DFT (PBEsol) run on Ge2Si (No. 140) finished: DOS near EF (about ±0.2 eV) = 0.410 states/eV per atom
r²SCAN-L run on PbHgSe2 (No. 12) finished: DOS near EF (about ±0.2 eV) = 0.132 states/eV per atom